Computed values

[r2SCAN] Rh2Cu intermetallic (space group P-3m1, trigonal): a-axis length = 2.663 Å, lattice constant c = 6.418 Å
[SG4] Sc12TiAl3 intermetallic (space group P4/mmm, tetragonal), La incorporated on the Sc sublattice (site 1 of 5), 1 in every 24 substituted: substitutional energy = 0.30 eV